1. monoclinic gallium vanadium oxide GaV$_{3}$O$_{9}$ (C2/c): DFT-r2SCAN bulk modulus 44 GPa